DFT results

We ran RPBE on r2SCAN geometries on vacancy-mediated tin diffusion in RuTi (space group Pm-3m) (occupying the Ru lattice site, associated with a missing Ru atom) (remark: not checked against measurements; a structure wasn't relaxed in its final electronic state; an upper bound; activation energies built on it missed their lab check) and found that its migration barrier (in all three dimensions) is 3.87 eV and its top of the highest hop in which the guest moves (above the lowest guest-vacancy pair) is 1.27 eV.
When Os migration by the vacancy mechanism in NbSi2 (space group P6222) (on Nb's site, paired with a vacancy of Nb) is calculated with optB86b-vdW on r2SCAN geometries (remark: not checked against measurements; an upper bound; activation energies built on it missed their lab check), the migration barrier (along [001]) is 5.06 eV, the upper bound on the migration barrier (in all three dimensions) is 5.37 eV and the top of the highest hop in which the guest moves (above the lowest guest-vacancy pair) is 4.46 eV.
We ran PBEsol on r2SCAN geometries on Sn migration by the vacancy mechanism in TaB2 (space group P6/mmm) (on Ta's site, paired with a vacancy of Ta) (remark: not checked against measurements; activation energies built on it missed their lab check) and found that its migration barrier (within the (001) plane) is 5.30 eV, its upper bound on the migration barrier (in all three dimensions) is 8.22 eV and its top of the highest hop in which the guest moves (above the lowest guest-vacancy pair) is 1.08 eV.
When migration of the tantalum interstitial in rhodium silicide (RhSi) (space group Pnma) (lattice parameters b < a < c) is calculated with RPBE on r2SCAN geometries (remark: not checked against measurements), the migration barrier (along [010]) is 1.12 eV, the migration barrier (in all three dimensions) is 1.47 eV, the solution energy at the highest saddle (against bulk Ta) is 4.65 eV, the energy of the true interstitial above the lowest form, where it takes a host atom's site is 0.53 eV and the migration barrier as a true interstitial, never resting on a host atom's site is 0.59 eV.
When vacancy-mediated rhodium diffusion in tantalum hemicarbide (Ta2C) (space group P-3m1) (occupying the Ta lattice site, associated with a missing Ta atom) is calculated with PBEsol on r2SCAN geometries (remark: not checked against measurements; activation energies built on it missed their lab check), the migration barrier (within the (001) plane) is 3.23 eV, the upper bound on the migration barrier (in all three dimensions) is 5.53 eV and the top of the highest hop in which the guest moves (above the lowest guest-vacancy pair) is 3.15 eV.
When vacancy-mediated antimony diffusion in tantalum (Ta) (space group Im-3m) (occupying the Ta lattice site, associated with a missing Ta atom) is calculated with optB86b-vdW on r2SCAN geometries (remark: not checked against measurements), the migration barrier (in all three dimensions) is 1.07 eV, the top of the highest hop in which the guest moves (above the lowest guest-vacancy pair) is 0.51 eV and the solute-vacancy binding energy (positive if they attract) is 0.56 eV.
When vacancy-mediated cobalt diffusion in iridium monosilicide (IrSi) (space group Pnma) (Ir-site species + V_Ir pair, cell setting with b < a < c) is calculated with PBEsol on r2SCAN geometries (remark: not checked against measurements; activation energies built on it missed their lab check), the migration barrier (along [010]) is 2.88 eV, the upper bound on the migration barrier (within the (100) plane) is 3.09 eV, the upper bound on the migration barrier (in all three dimensions) is 3.29 eV and the top of the highest hop in which the guest moves (above the lowest guest-vacancy pair) is 2.79 eV.
We ran RPBE on r2SCAN geometries on vacancy-mediated rhodium diffusion in tungsten carbide (WC) (space group P-6m2) (occupying the C lattice site, associated with a missing C atom) (remark: not checked against measurements; an upper bound; activation energies built on it missed their lab check) and found that its migration barrier (within the (001) plane) is 3.57 eV, its upper bound on the migration barrier (in all three dimensions) is 4.77 eV and its top of the highest hop in which the guest moves (above the lowest guest-vacancy pair) is 1.16 eV.
We ran RPBE on r2SCAN geometries on Sn migration by the vacancy mechanism in RuSi (space group Pm-3m) (starting from Sn on Ru's site and a vacancy of Ru, whose lowest pair has Sn moved to Si's site) (remark: not checked against measurements; an upper bound; activation energies built on it missed their lab check) and found that its migration barrier (in all three dimensions) is 3.06 eV and its top of the highest hop in which the guest moves (above the lowest guest-vacancy pair) is 1.13 eV.
When diffusion of the pair of substitutional Cl and a vacancy on Si sites along the (110) twin boundary in MnP-type NiSi is calculated with DFT-PBEsol (remark: not checked against measurements; a path might leave an antisite behind), the migration barrier (along [001]) is 2.13 eV, the migration barrier (along [1-10]) is 2.13 eV, the migration barrier in the easiest direction minus the bulk's is 0.66 eV and the migration barrier in the easiest direction minus the bulk's, plus the segregation energy is -0.61 eV.
When vacancy-mediated antimony diffusion in niobium carbide (NbC) (space group Fm-3m) (occupying the C lattice site, associated with a missing C atom) is calculated with RPBE on r2SCAN geometries (remark: not checked against measurements; the ideal crystal is unstable in this method; activation energies built on it missed their lab check), the migration barrier (in all three dimensions) is 2.93 eV and the top of the highest hop in which the guest moves (above the lowest guest-vacancy pair) is 2.73 eV.
When vacancy-mediated hafnium diffusion in titanium disilicide (TiSi2) (space group Cmcm) (replacing titanium, paired with a titanium vacancy, with a < c < b) is calculated with RPBE on r2SCAN geometries (remark: not checked against measurements; activation energies built on it missed their lab check), the migration barrier (along [001]) is 5.14 eV, the upper bound on the migration barrier (within the (010) plane) is 5.80 eV and the top of the highest hop in which the guest moves (above the lowest guest-vacancy pair) is 5.14 eV.
When diffusion of the pair of substitutional Ag and a vacancy on Ru sites along the Σ5 (310)[001] symmetric tilt grain boundary in CsCl-type RuAl is calculated with RPBE (remark: not checked against measurements; a path might leave an antisite behind), the migration barrier (along [1-30]) is 4.18 eV, the migration barrier in the easiest direction minus the bulk's is 0.49 eV and the migration barrier in the easiest direction minus the bulk's, plus the segregation energy is -0.85 eV.
We ran DFT-r2SCAN on diffusion of the pair of substitutional Pd and a vacancy on Al sites in bulk L12 Al3Sc (remark: not checked against measurements) and found that its migration barrier is 1.36 eV.
When diffusion of the pair of substitutional Si and a vacancy on Rh sites in bulk CsCl-type RhAl is calculated with RPBE (remark: not checked against measurements), the migration barrier is 3.09 eV.
When migration of the gallium interstitial in tantalum disilicide (TaSi2) (space group P6222) is calculated with PBEsol on r2SCAN geometries (remark: not checked against measurements), the migration barrier (along [001]) is 0.57 eV, the migration barrier (in all three dimensions) is 0.57 eV, the solution energy at the highest saddle (against bulk Ga) is 4.96 eV, the energy of the true interstitial above the lowest form, where it takes a host atom's site is 0.13 eV and the migration barrier as a true interstitial, never resting on a host atom's site is 1.52 eV.